{"formula": "4H-SiC", "sg": "No. 186", "case": "H interstitial next to a C interstitial, 4H polytype, charge +1, on the C site with 4 Si at 1.88 to 1.90 Å, atom: Si with 4 C at 1.83 to 1.87 Å, 1.9 Å from the defect", "xc": "r2SCAN meta-GGA", "net Bader charge on Si in the ground state [e]": 2.74, "Si Bader charge variation ΔQ with respect to the perfect lattice [e]": 0.00}
{"formula": "gas-phase ion-pair formation e⁻ + HfCp2Br2 → HfCp2Br⁺ + Br⁻ + e⁻", "xc": "PBE0-D3(BJ)//ωB97X-D3(BJ)", "remark": "not checked against measurements", "thermochemical threshold at 0 K [eV]": 6.58}
{"formula": "gas-phase bond fission of RuI2(CO)3 yielding RuI(CO)3 + I", "xc": "PBE0-D3(BJ)//ωB97X-D3(BJ)", "remark": "not checked against measurements", "bond dissociation energy at 0 K [eV]": 2.02}
{"formula": "displacement of 2 H2O from [Pd(H2O)4]²⁺(aq) by C3H2O4²⁻(aq) to form [Pd(C3H2O4)(H2O)2](aq)", "case": "ligand, in any protonation state: malonate", "xc": "LC-ωPBE-D3(BJ)/SMD//B3LYP-D4 with no outer waters", "remark": "the same calculation in ωB97M-V/SMD missed its lab check; the method's mean absolute error on like measurements is 8.8 log units", "log stability constant (log₁₀ K) at 25 °C": 25.9}